Computed values

| crystal | symmetry | system | functional | remark | result |
|---|---|---|---|---|---|
| AgAl3 | - | (010) film, about 12 Å thick ({110} on the underlying cubic axes), with Ni for the outermost Ag | PBE | - | work function Φ 4.19 eV |
| Zn3SSe2 (11-20) | P3m1 | thickness t = 6.0 Å | PBE+D4 | doubtful: it includes the strain energy of another functional's geometry | E_surf 0.57 J/m^2 |